With r2SCAN+D3(BJ), we obtain for OCl2 [I4_1/amd] (at 0.5 GPa) (remark: doubtful) a hole mass (harmonic mean over directions) of 2.040 m_e.
Calculations on Sr2BiSbO6 [R-3] with PBEsol+D3 yield a hole mass (harmonic mean over directions) of 1.250 m_e.